Computed values

formula & space group & functional & real part of the refractive index at 589 nm with the electric field perpendicular to c & n (E ∥ c, λ = 589 nm) \\
\hline
CsNiRuCl6 & P312 & r2SCAN+U+rVV10 shifted to the HSE06 gap & 1.95 & 1.84 \\